Crystal & System & Theory & Largest ∠C–Ru–O [deg] & Angle O-Ru-O [deg] \\
\hline
gaseous Ru(acac)(CO)2⁺ & singlet, cation of: (acetylacetonato)dicarbonylruthenium & ωB97X-D3(BJ) & 171 & 93 \\